zinc-blende InSb, under uniaxial strain of -1.2% in the [001] direction / GGA-PBEsol / average lattice thermal conductivity at room temperature 13.97 W m-1 K-1 / lattice thermal conductivity perpendicular to the c axis at room temperature 14.08 W m-1 K-1 / lattice thermal conductivity in the c direction at room temperature 13.74 W m-1 K-1 / mean κ_lat of the monoisotopic crystal at room temperature 14.06 W m-1 K-1; vs measured: unstrained InSb (F-43m): thermal conductivity = 0.18 W/(cm K), or 18 W/(m K) (300 K), thermal conductivity = 16.6 W/(m K) (300 K, lattice part); unstrained InSb (zincblende, F-43m): thermal conductivity = 18 W/(m K) (298 K)